Calculated properties

At the r2SCAN with spin–orbit coupling level, KLi2AsO4 [I-42m] shows a valence spin splitting of 0.00 meV and a conduction spin splitting of 0.00 meV.
At the r2SCAN with spin–orbit coupling level, catamarcaite (Cu6GeWS8) shows a valence spin splitting of 0.00 meV, a valence spin splitting coefficient α of 0.06 eV Å and a conduction spin splitting of 0.00 meV.
According to r2SCAN with spin–orbit coupling, BaPb2F6 [C2/m] has a valence spin splitting of 0.00 meV, a valence spin splitting coefficient α of 0.00 eV Å, a conduction spin splitting of 0.00 meV and a conduction spin splitting coefficient α of 0.00 eV Å.
According to r2SCAN with spin–orbit coupling, Rb2HgPdBr6 [I4/mmm] has a valence spin splitting of 0.00 meV, a valence spin splitting coefficient α of 0.00 eV Å, a conduction spin splitting of 0.00 meV and a conduction spin splitting coefficient α of 0.00 eV Å.
According to r2SCAN with spin–orbit coupling, Rb2LiSrCl5 [Cmc21] has a valence spin splitting of 0.00 meV, a valence spin splitting coefficient α of 0.06 eV Å and a conduction spin splitting of 0.00 meV.
According to r2SCAN with spin–orbit coupling, orthorhombic Y(CO3)(OH) has a valence spin splitting of 0.00 meV and a conduction spin splitting of 7 meV.
According to r2SCAN with spin–orbit coupling, Sr2Mg3H10 [C2/m] has a valence spin splitting of 0.00 meV, a valence spin splitting coefficient α of 0.00 eV Å, a conduction spin splitting of 0.00 meV and a conduction spin splitting coefficient α of 0.00 eV Å.
At the r2SCAN with spin–orbit coupling level, magnesium aluminate (MgAl2O4) [R3m] shows a valence spin splitting of 0.00 meV and a conduction spin splitting of 0.00 meV.
According to r2SCAN with spin–orbit coupling, C4H4CdN4O6 [P21/c] has a valence spin splitting of 0.00 meV, a valence spin splitting coefficient α of 0.00 eV Å, a conduction spin splitting of 0.00 meV and a conduction spin splitting coefficient α of 0.00 eV Å.
According to r2SCAN with spin–orbit coupling, potassium chlorosulfate (KSO3Cl) [P-3m1] has a valence spin splitting of 0.00 meV, a valence spin splitting coefficient α of 0.00 eV Å, a conduction spin splitting of 0.00 meV and a conduction spin splitting coefficient α of 0.00 eV Å.
According to r2SCAN with spin–orbit coupling, BaPb(CO3)2 [C2/c] has a valence spin splitting of 0.00 meV, a valence spin splitting coefficient α of 0.00 eV Å, a conduction spin splitting of 0.00 meV and a conduction spin splitting coefficient α of 0.00 eV Å.
According to r2SCAN with spin–orbit coupling, LiTl2SbO6 [R3] has a valence spin splitting of 0.00 meV, a conduction spin splitting of 0.00 meV and a conduction spin splitting coefficient α of 0.07 eV Å.
At the r2SCAN with spin–orbit coupling level, BaCuCl3 [P21/c] shows a valence spin splitting of 0.00 meV, a valence spin splitting coefficient α of 0.00 eV Å, a conduction spin splitting of 0.00 meV and a conduction spin splitting coefficient α of 0.00 eV Å.
According to r2SCAN with spin–orbit coupling, barium metatantalate (BaTa2O6) [Pbam] has a valence spin splitting of 0.00 meV, a valence spin splitting coefficient α of 0.00 eV Å, a conduction spin splitting of 0.00 meV and a conduction spin splitting coefficient α of 0.00 eV Å.
At the r2SCAN with spin–orbit coupling level, C14H16Cl2PtS2 [P-1] shows a valence spin splitting of 0.00 meV, a valence spin splitting coefficient α of 0.00 eV Å, a conduction spin splitting of 0.00 meV and a conduction spin splitting coefficient α of 0.00 eV Å.
According to r2SCAN with spin–orbit coupling, BaSrGaGeN [P21/m] has a valence spin splitting of 0.00 meV, a valence spin splitting coefficient α of 0.00 eV Å, a conduction spin splitting of 0.00 meV and a conduction spin splitting coefficient α of 0.00 eV Å.